{"formula": "WHF4⁺ formation from gas-phase WH2F4 (e⁻ + WH2F4 → WHF4⁺ + H + 2e⁻)", "xc": "B2GP-PLYP-D3(BJ)//ωB97X-D3(BJ)", "remark": "not checked against measurements", "thermochemical threshold energy at 0 K [eV]": 10.93}
{"formula": "CH2F⁺ formation from gas-phase CH2F2 (e⁻ + CH2F2 → CH2F⁺ + F + 2e⁻)", "xc": "B2GP-PLYP-D3(BJ)//ωB97X-D3(BJ)", "remark": "this method's mean absolute error is over its lab check's limit", "thermochemical threshold energy at 0 K [eV]": 14.02}
{"formula": "dissociative electron ionisation of isolated GaF2(NH2) (products: GaF2, NH2⁺, 2 e⁻)", "xc": "ωB97M-V//ωB97X-D3(BJ)", "remark": "not checked against measurements", "thermochemical threshold energy at 0 K [eV]": 14.80}
{"formula": "gas-phase dissociative electron attachment e⁻ + Fe(CO)4(SMe2) → Fe(CO)4⁻ + Me2S", "xc": "r2SCAN-D4//ωB97X-D3(BJ)", "remark": "not checked against measurements; the double hybrid and the other functionals disagree", "thermochemical threshold energy at 0 K [eV]": -1.15}
{"formula": "gas-phase ion-pair formation e⁻ + MgH(NHMe) → MgH⁻ + NHMe⁺ (rearranged) + e⁻", "xc": "CCSD(T)//ωB97X-D3(BJ)", "remark": "not checked against measurements", "thermochemical threshold energy at 0 K [eV]": 8.37}
{"formula": "gas-phase dissociative electron attachment e⁻ + SiCl2(SMe2) → SiCl2⁻ + Me2S", "xc": "PBE0-D3(BJ)//ωB97X-D3(BJ)", "remark": "not checked against measurements", "thermochemical threshold energy at 0 K [eV]": -0.42}
{"formula": "gas-phase ion-pair formation e⁻ + BH2(OiPr) → BH2⁻ + OiPr⁺ (rearranged) + e⁻", "xc": "B2GP-PLYP-D3(BJ)//ωB97X-D3(BJ)", "remark": "not checked against measurements; a ground state's spin is unsure", "thermochemical threshold energy at 0 K [eV]": 11.49}
{"formula": "gas-phase dissociative electron attachment e⁻ + CuCp(NH3) → CuCp⁻ + NH3", "xc": "ωB97M-V//ωB97X-D3(BJ)", "remark": "not checked against measurements; a structure keeps a stray imaginary mode", "thermochemical threshold energy at 0 K [eV]": 0.69}
{"formula": "the gas-phase dissociative ionization e⁻ + Ir(C2H4)2 → Ir(C2H4) + C2H4⁺ + 2 e⁻", "xc": "B2GP-PLYP-D3(BJ)//ωB97X-D3(BJ)", "remark": "not checked against measurements", "thermochemical threshold energy at 0 K [eV]": 12.58}
{"formula": "gas-phase ion-pair formation e⁻ + TiCpBr3 → TiBr3⁻ + Cp⁺ + e⁻", "xc": "r2SCAN-D4//ωB97X-D3(BJ)", "remark": "not checked against measurements", "thermochemical threshold energy at 0 K [eV]": 9.39}
{"formula": "the gas-phase ion-pair formation e⁻ + H2NCH2CH2NH2 → NH2CHCH2NH2⁺ + H⁻ + e⁻", "case": "parent molecule: ethylenediamine", "xc": "PBE0-D3(BJ)//ωB97X-D3(BJ)", "remark": "not checked against measurements", "thermochemical threshold energy at 0 K [eV]": 8.54}
{"formula": "gas-phase dissociative ionization e⁻ + MgCl(OtBu) → MgCl⁺ + OtBu + 2 e⁻", "xc": "ωB97M-V//ωB97X-D3(BJ)", "remark": "not checked against measurements", "thermochemical threshold energy at 0 K [eV]": 11.78}
{"formula": "gas-phase dipolar dissociation e⁻ + Mo(C4H6)(CO) → Mo(C4H6)⁻ + CO⁺ + e⁻", "case": "ligand: butadiene", "xc": "ωB97M-V//ωB97X-D3(BJ)", "remark": "not checked against measurements; a ground state's spin is unsure", "thermochemical threshold energy at 0 K [eV]": 15.56}
{"formula": "Pt(CO)3⁻ + PH3 channel of dissociative attachment to Pt(CO)3(PH3) in the gas phase", "xc": "r2SCAN-D4//ωB97X-D3(BJ)", "remark": "not checked against measurements", "thermochemical threshold energy at 0 K [eV]": -0.88}
{"formula": "the gas-phase dissociative electron attachment e⁻ + GaMe(NH2)2 → Ga(NH2)2⁻ + CH3", "xc": "B2GP-PLYP-D3(BJ)//ωB97X-D3(BJ)", "remark": "not checked against measurements", "thermochemical threshold energy at 0 K [eV]": 1.91}
{"formula": "gas-phase dissociative ionization e⁻ + isoprene → CH3C(CH2)CCH2⁺ + H + 2 e⁻", "case": "parent molecule: 2-methyl-1,3-butadiene", "xc": "PBE0-D3(BJ)//ωB97X-D3(BJ)", "thermochemical threshold energy at 0 K [eV]": 11.43}